rhombohedral LaBiFe₂O₆ [R3], ε_biax = +1.6% in the (0001) plane, all other strains zero | GGA-PBEsol | D(E) averaged from about 0.2 eV below to about 0.2 eV above EF: 0.456 states/eV per atom | spin polarisation in the vicinity of the Fermi level: -99.69 % | largest on-site spin moment: 3.302 μ_B
tetragonal HfTaNiSi₂ [I4̄m2] | r²SCAN (remark: doubtful: it includes the strain energy of another functional's geometry) | formation enthalpy: -0.38 eV per atom
trigonal YSc₂N₃ [P3̄m1], uniaxial [0001] strain of -1% | GGA-PBE | E_strain: 1.412 meV per atom | tension-positive uniaxial stress: -3.467 GPa
monoclinic Hf₄CN₃ [C2/m], ε_biax = +3% in the (001) plane | GGA-PBE | D(E) averaged from about 0.2 eV below to about 0.2 eV above EF: 0.279 states/eV per atom | avg. in-plane stress (+ = tension): 14.70 GPa